First-principles data

Task: estimate the DD-r2SCAN result for a nearest-neighbor Ge_Si–Ti_Si pair in 4H-carborundum (on a hexagonal Si lattice site and a quasi-cubic Si lattice site, respectively, total spin moment 0 μB in the 0 charge state and 1 μB in the -1 charge state) (remark: the pair isn't bound at some charges; such values missed their lab check).
Answer: reorganization energy in charge state 0, from the optimized geometry of charge state -1 0.41 eV, HR factor, q = 0, starting at the q = -1 geometry 6.1, energy of the effective phonon mode at charge 0, 1D configuration coordinate for the 0/-1 transition 59 meV, reorganization energy in charge state -1, from the optimized geometry of charge state 0 0.38 eV, HR factor, q = -1, starting at the q = 0 geometry 6.0 and energy of the effective phonon mode at charge -1, 1D configuration coordinate for the 0/-1 transition 56 meV

Q: What does DD-r2SCAN give for C on O's site in rutile SnO2 [P42/mnm] (net spin 1 μB at charge +3 and 0 μB at charge +2) (remark: it has rearranged away from the named sites; the same atoms are lower as another defect; such values missed their lab check)?
A: The reorganization energy in charge state +3, from the optimized geometry of charge state +2 is 2.29 eV.